{"formula": "Ti at the Σ5 (310)[001] symmetric tilt grain boundary in fcc Rh", "case": "substituting on the most compressed Rh site, one solute atom per 0.91 nm²", "xc": "r²SCAN", "remark": "this method missed its lab check", "ΔE_seg (bulk Rh substitutional reference, negative = exothermic segregation) [eV]": -0.18}